r2SCAN+rVV10 shifted to the HSE06 gap gives La2SiO4I2 (P-1) a static refractive index n(0) of 1.97, an optical permittivity ε_opt of 3.88, a refractive index n (λ = 589 nm) of 2.02, a long-wavelength birefringence of 0.043, a birefringence (λ = 589 nm) of 0.048 and an Abbe number V_d of 27.
r2SCAN+rVV10 shifted to the HSE06 gap predicts that triclinic Gd6RhCl10 (P-1, triclinic) has a static refractive index n(0) of 2.74, an optical permittivity ε_opt of 7.50, a refractive index n (λ = 589 nm) of 1.91, a long-wavelength birefringence of 0.420, a birefringence (λ = 589 nm) of 0.655 and an optical absorption edge at 1 μm⁻¹ (direct transitions only) of 0.66 eV.
r2SCAN+rVV10 shifted to the HSE06 gap gives trigonal Bi4GeTe6S (P-3m1, trigonal) a static refractive index n(0) of 5.01, an optical permittivity ε_opt of 25.1, a refractive index n (λ = 589 nm) of 6.88, a long-wavelength birefringence of 0.295, a birefringence (λ = 589 nm) of 2.036 and an optical absorption edge at 1 μm⁻¹ (direct transitions only) of 0.98 eV.
r2SCAN shifted to the HSE06 gap predicts that cubic NaInCr4S8 (F-43m, cubic) has a static refractive index n(0) of 2.73, an optical permittivity ε_opt of 7.45, a refractive index n (λ = 589 nm) of 3.28, an optical absorption edge at 1 μm⁻¹ (direct transitions only) of 2.10 eV, a computed absorption onset energy minus bandgap of 0.36 eV and an optical absorption edge at 10 μm⁻¹ (direct transitions only) of 2.38 eV.
r2SCAN+U shifted to the HSE06 gap predicts that orthorhombic Ni6OF11 (Amm2, orthorhombic) has a static refractive index n(0) of 1.61, an optical permittivity ε_opt of 2.60, a refractive index n (λ = 589 nm) of 1.65, a long-wavelength birefringence of 0.089, a birefringence (λ = 589 nm) of 0.122 and an optical absorption edge at 1 μm⁻¹ (direct transitions only) of 3.29 eV.
r2SCAN shifted to the HSE06 gap gives orthorhombic BaAl4O7 (Pnma, orthorhombic) a static refractive index n(0) of 1.63, an optical permittivity ε_opt of 2.65, a refractive index n (λ = 589 nm) of 1.64, a long-wavelength birefringence of 0.007, a birefringence (λ = 589 nm) of 0.007 and an Abbe number V_d of 62.
r2SCAN+rVV10 shifted to the HSE06 gap gives monoclinic RbAlP2Se7 (C2, monoclinic) a static refractive index n(0) of 2.46, an optical permittivity ε_opt of 6.06, a refractive index n (λ = 589 nm) of 2.70, a long-wavelength birefringence of 0.218, a birefringence (λ = 589 nm) of 0.357 and an optical absorption edge at 1 μm⁻¹ (direct transitions only) of 2.42 eV.
r2SCAN shifted to the HSE06 gap gives orthorhombic Ba2TaO3N (Cmcm, orthorhombic) a static refractive index n(0) of 2.27, an optical permittivity ε_opt of 5.15, a refractive index n (λ = 589 nm) of 2.43, a long-wavelength birefringence of 0.220, a birefringence (λ = 589 nm) of 0.486 and an optical absorption edge at 1 μm⁻¹ (direct transitions only) of 1.98 eV.